* glassy InGaZnO4, reaction In-O + H2S → In-SH + H-O of one molecule with one In-O bond, at one 2.13 Å bond picked as typical, with the attacked In bonded to 6 O, and the leaving O to 1 Ga and 2 In at angles of 98° and 136° to the bond, before the molecule comes: r2SCAN+rVV10 (remark: a learned potential made the glass) Bader charge on the attacked In atom 1.92 e, net Bader charge on the departing O -1.29 e